We ran HSE06 on the (01-12) surface of WTeO6 [R-3] (ending in half a plane of O over 2 O and WTe, from the bulk band edges) and found that its ionization potential (IP) is 9.42 eV.